Calculated properties

trigonal Zn₂SeS in P3m1, No. 156 was studied in r²SCAN+rVV10, under hydrostatic pressure, where its bulk modulus under hydrostatic pressure equals 73 GPa.